MgCd2Se3 in Imm2 was studied in DFT-PBEsol, where its formation energy equals -0.8 eV per atom.

Within DFT (r2SCAN), Ag substituting for Pt in FeCo2PtNi4 in P4/mmm (1 in 4) is found to have a density of states within about 0.4 eV of the Fermi level of 0.758 states/eV per atom, a spin polarisation near the Fermi level of -64.24 %, a net spin moment of the cell of 40.2 μB and a largest spin moment on one atom of 3.137 μB.